{"compound": "LaIrSn (10-10)", "space_group": "P-62m", "system": "12.9 Å film", "method": "MACE-MPA-0 (machine-learned potential)", "surface energy γ [J/m^2]": 1.01}
{"compound": "In6GaSn2 (100)", "space_group": "C2/m", "system": "6.2 Å film", "method": "PBEsol", "remark": "doubtful", "electronic density of states near the Fermi level (within about 0.2 eV) [states/eV per atom]": 0.417}